Calculated properties

crystal, space group, theory, average DOS within approximately ±0.4 eV of the Fermi level [states/eV per atom]
Ca2Pd4PAs3, P-4m2, optB88-vdW, 0.463